Simulation summary

r2SCAN+rVV10 with HSE06 band edges run on NdZn(100) (Pm-3m)/GaP(100) (F-43m) interface (remark: this method failed a lab check: a barrier's change between two metals on one substrate; 4f levels left out) finished: n-type SBH = 1.15 eV, p-type SBH = 1.06 eV
r2SCAN with HSE06 band edges run on In on SiGe(110) finished: n-type SBH = 0.881 eV, p-type SBH = 0.153 eV
r2SCAN+rVV10 with HSE06 band edges run on SrPd₅(0001) (P6/mmm)/Sr₂ZnN₂(001) (I4/mmm) interface, lattice match 2 (remark: this method failed a lab check: a barrier's change between two metals on one substrate) finished: n-type SBH = 0.853 eV, p-type SBH = 0.767 eV
r2SCAN+rVV10 with HSE06 band edges run on P63/mmc Zr(10-11) on R-3m RbTbS2(10-14) (remark: this method failed a lab check: a barrier's change between two metals on one substrate; 4f levels left out) finished: n-type SBH = 0.442 eV, p-type SBH = 2.68 eV
r2SCAN+rVV10 with HSE06 band edges run on AuAl₂(111)/MoS₂ monolayer contact (remark: this method failed a lab check: a barrier's change between two contacts, against spectra) finished: n-type SBH = 0.493 eV, p-type SBH = 1.58 eV
r2SCAN with HSE06 band edges run on TaSi₂/CdS(0001) (remark: this method failed a lab check: a barrier's change between two contacts on one III–V crystal; this method failed a lab check: a barrier's change between two nitrides or other such compounds on Si or Ge) finished: n-type SBH = 0.0310 eV, p-type SBH = 2.13 eV
r2SCAN+rVV10 with HSE06 band edges run on ScPd₃(100) (Pm-3m)/PrScO₃(101) (Pnma) interface, lattice match 3 (remark: this method failed a lab check: a barrier's change between two metals on one substrate; 4f levels left out) finished: n-type SBH = 1.62 eV, p-type SBH = 4.45 eV
r2SCAN with HSE06 band edges run on IrGe/Si(110) finished: n-type SBH = 0.628 eV, p-type SBH = 0.491 eV
r2SCAN+rVV10 with HSE06 band edges run on PdHg(101) (P4/mmm)/ZnSnF₆(11-20) (R-3) interface (remark: this method failed a lab check: a barrier's change between two metals on one substrate) finished: n-type SBH = 0.172 eV, p-type SBH = 6.15 eV
r2SCAN with HSE06 band edges run on Sb/ZnS(110) (remark: this method failed a lab check: a barrier's change between two contacts on one III–V crystal; this method failed a lab check: a barrier's change between two nitrides or other such compounds on Si or Ge) finished: n-type SBH = 1.39 eV, p-type SBH = 1.97 eV
r2SCAN+rVV10 with HSE06 band edges run on Cu(111) on Ti-ended PbTiO3(100) (tetragonal perovskite structure) finished: n-type SBH = 0.769 eV
r2SCAN+rVV10 with HSE06 band edges run on Ac(100) (Fm-3m)/NaLuS₂(10-14) (R-3m) interface (remark: this method failed a lab check: a barrier's change between two metals on one substrate) finished: n-type SBH = 0.423 eV, p-type SBH = 2.83 eV